Crystal	Space group	Functional	Direct-transition absorption onset at α = 1 × 10⁴ cm⁻¹ [eV]	Computed excess of the optical onset over the energy gap [eV]	Direct-transition absorption onset at α = 10 × 10⁴ cm⁻¹ [eV]	Direct absorption coefficient at 589 nm [per μm]	Ideal solar cell efficiency for a 0.5 μm thick absorber with direct absorption only [%]
C<sub>6</sub>H<sub>10</sub>ClNO	C2/c	r²SCAN+rVV10 shifted to the HSE06 gap	5.75	0.24	5.87	0.00	0.0
BiSnO<sub>2</sub>F	P2<sub>1</sub>/m	r²SCAN shifted to the HSE06 gap	3.07	0.46	3.48	0.00	3.0
BaCaCrF<sub>7</sub>	P2<sub>1</sub>/c	r²SCAN+U shifted to the HSE06 gap	6.09	0.29	8.54	0.00	0.0
Lu(OH)<sub>2</sub>Cl	P2<sub>1</sub>/m	r²SCAN+rVV10 shifted to the HSE06 gap	6.97	0.59	7.37	0.00	0.0
Na<sub>3</sub>GaB<sub>4</sub>O<sub>9</sub>	P2<sub>1</sub>/m	r²SCAN shifted to the HSE06 gap	6.87	0.50	7.67	0.00	0.0
K2AgCuCl4	Imma	r²SCAN+rVV10 shifted to the HSE06 gap	4.86	1.02	6.24	0.00	0.0
NaNiInCl6	P-31c	r²SCAN+U shifted to the HSE06 gap	4.88	0.22	5.00	0.00	0.0
CuRuF<sub>7</sub>	Imma	r²SCAN shifted to the HSE06 gap	3.07	0.01	3.08	0.00	3.5
C<sub>5</sub>H<sub>6</sub>N<sub>2</sub>	P2<sub>1</sub>2<sub>1</sub>2<sub>1</sub>	r²SCAN+rVV10 shifted to the HSE06 gap	4.62	0.01	4.71	0.00	0.0
KU(PO<sub>4</sub>)<sub>2</sub>	R-3	r²SCAN+U shifted to the HSE06 gap	4.29	0.27	4.43	0.00	0.0
Ra<sub>3</sub>ZnGe<sub>2</sub>O<sub>8</sub>	P-3m1	r²SCAN shifted to the HSE06 gap	4.92	0.27	5.52	0.00	0.0
K<sub>2</sub>FeF<sub>5</sub>	Pnma	r²SCAN+U shifted to the HSE06 gap	5.27	0.04	6.29	0.00	0.0